Computed values

According to r²SCAN, Gd$_3$Pt$_5$ in #189 has an average volume per atom of 21 A^3/atom.
According to r²SCAN, Ba$_2$CmTaO$_6$ in #148 has an ab-plane hole mass of 8.1 m0 and a hole mass parallel to the c-axis of 4.7 m0.
According to r²SCAN, Bi25GaO39 in P1 has an average volume per atom of 17 A^3/atom.
According to r²SCAN, Ta$_4$Ir$_5$Zn in #123 has an average volume per atom of 15 A^3/atom.
According to r2SCAN+rVV10, CsAg$_2$YBr$_6$ in #146 has an average volume per atom of 32 A^3/atom.
At the r2SCAN+rVV10 level, NbHSeS in #160 shows a Nb 4d electron count per atom (filled states) of 4.0, a H 1s electron count per atom (filled states) of 1.0, a band center ε_1s − E$_{VBM}$ of occupied H states of -6.04 eV, a Se 4p electron count per atom (filled states) of 4.2, a band center ε_4p − E$_{VBM}$ of occupied Se states of -2.49 eV and a S 3p electron count per atom (filled states) of 4.4.
According to r²SCAN, Nb$_2$Ga$_3$Al$_4$ in #12 has a bulk modulus B$_0$ of 119 GPa.
According to r²SCAN, Mo$_6$RuGa in #200 has a m(Mo) of 0.08 Bohr magnetons and a m(Ru) of 0.45 Bohr magnetons.